| formula | symmetry | case | theory | remark | result |
|---|---|---|---|---|---|
| MgSc5Se6 | No. 12 | (010) surface plane, 5.7 Å film | r2SCAN+D3(BJ)-ATM | doubtful: it includes the strain energy of another functional's geometry | surface energy 1.1 J/m² |
| TlHgAsS3 | No. 64 | - | DFT-LDA | - | computed widest gap near the Fermi level 1.378 eV; computed gap between filled and empty levels 1.378 eV |